Calculated properties

## Sb3GaSeS3Te2, sheet
LDA results
remark: doubtful: it includes the strain energy of another functional's geometry
energy of mixing from Sb3GaSe4Te2 and Sb3GaS4Te2 as such sheets: 14.53 meV/atom